Calculated properties

r²SCAN predicts that a germanium-for-indium substitution (Ge_{In}) (11-fold site) in Sn2In6Au7 (space group R3) (substituted fraction x = 1/12) has an energy of substitution of 0.52 eV.
HSE06 predicts that Li3Ca2Sc3 (space group Amm2) has an average volume per atom of 26.6 Å^3/atom.
r²SCAN gives RhIr3Ba4Sb4F4 (space group I-42m) a calculated density of 8.210 g/cm3, a ⟨dNN⟩ of 2.629 Å, an a of 6.133 Å, a cell parameter along the c axis of 19.27 Å, a mean nearest-neighbour (NN) distance of rhodium for a coordination number of 4 of 2.614 Å and a mean nearest-neighbour (NN) distance of iridium for a coordination number of 4 of 2.617 Å.
GGA-PBEsol predicts that a bismuth-for-manganese substitution (Bi_{Mn}) in HgMnCd2Te4 (space group Pmm2) (substituted fraction x = 1/4) (remark: doubtful: the moment doesn't fit the electron count, so bands are partly filled on this k-mesh) has a total spin moment ms of the cell of 4.665 μ_B and a maximum site-projected spin moment of 4.164 μ_B.